Simulation summary

When MnAg2Sn (space group Fm-3m, cubic) is calculated with SevenNet-l3i5 (machine-learned potential), the C11 is 85.51 GPa, the C12 is 101.2 GPa and the C44 is 28.29 GPa.